DFT results

[GGA-PBEsol] In2NP (Cm), neutral In vacancy (site 1 of 6), 36-atom cell: calculated occupied-unoccupied gap = 0.000 eV
[HSE] RbMg4Sb3 (R-3m, #166), neutral Sb monovacancy (8-fold site), 32-atom cell: calculated occupied-unoccupied gap = 0.000 eV
[DD-RSH-CAM] LiSrCuF6 (P312, #149), substitutional Cl impurity at the F site, 1 in 18: calculated occupied-unoccupied gap = 6.170 eV, net μ_spin per cell = 6 μB, max. atomic spin moment ms = 1.620 μB
[HSE] Ti2VO6 (P42/mnm, #136), neutral interstitial H atom, 36-atom cell: calculated occupied-unoccupied gap = 0.224 eV, net μ_spin per cell = 5 μB, max. atomic spin moment ms = 0.992 μB
[LDA] Hg6SSe2Te3 (P1, #1): calculated occupied-unoccupied gap = 0.000 eV
[HISS] M-type GdTaO4 (C2/c), Li substituting for Ta, 1 in 4: calculated occupied-unoccupied gap = 3.487 eV, net μ_spin per cell = 24 μB, max. atomic spin moment ms = 6.946 μB
[SG4] HfPdSi (Pnma, #62): calculated occupied-unoccupied gap = 0.000 eV
[GGA-PBEsol] TiMnRhSn (F-43m, #216), neutral Sn monovacancy, 32-atom cell (remark: doubtful: the moment doesn't fit the electron count, so bands are partly filled on this k-mesh): calculated occupied-unoccupied gap = 0.000 eV
[rVV10] HfSnS3Se (P-1, #2), substitutional P impurity at the Se site, 1 in 4: calculated occupied-unoccupied gap = 0.000 eV
[HSE] Ti6Al2O (Fm-3m, #225), neutral Ti monovacancy, 36-atom cell: calculated occupied-unoccupied gap = 0.000 eV
[HSE] Sc7NiBr12 (R-3): calculated occupied-unoccupied gap = 1.106 eV, max. atomic spin moment ms = 0.546 μB
[GGA-PBEsol] Hg5Zn2Se7 (P1, #1), substitutional S impurity at the Se site (site 2 of 4), 1 in 14: calculated occupied-unoccupied gap = 0.017 eV
[GGA-PBEsol] chalcopyrite-type ZnSnSb2, substitutional Mn impurity at the Sn site, 10% Mn (remark: doubtful: the moment doesn't fit the electron count, so bands are partly filled on this k-mesh): calculated occupied-unoccupied gap = 0.000 eV
[HSE] BaCaAu2Sb2 (P-3m1, #164), neutral Ba monovacancy, 24-atom cell: calculated occupied-unoccupied gap = 0.000 eV
[HSE] alpha-AgAlO2, substitutional P impurity at the O site, 1 in 26: calculated occupied-unoccupied gap = 0.822 eV, net μ_spin per cell = 1 μB, max. atomic spin moment ms = 0.325 μB
[GGA-PBEsol] MgZn3Se2Te2 (P3m1), Sb substituting for Zn (next to 1 Se and 3 Te), 1 in 12: calculated occupied-unoccupied gap = 0.000 eV